At the HSE06 level, interstitial C near the interface of nitrided SiO2 on the polar faces of 4H-SiC (2.2 Å into the amorphous SiO2 from interface 2, the C face, (000-1), of 4H-SiC against nitrided SiO2, bonded to 1 O + 1 Si at charge +2, bonded to 1 O + 2 Si at charge -2) (remark: one site in one model) shows a total spin magnetic moment (q = +1) of 1 μ_B, a shortest bond distance from the C atom, to a neighbouring O, charge state +1 of 1.163 Å, an IAO partial charge on C (charge state +1) of -0.03 e and a highest Hirshfeld atomic spin density, on O, q = +1 of 0.37 μ_B.